Simulation summary

Q: What does GGA-PBEsol give for TaNb2P3 (space group Cc)?
A: The cell volume per atom is 15.5 A^3/atom.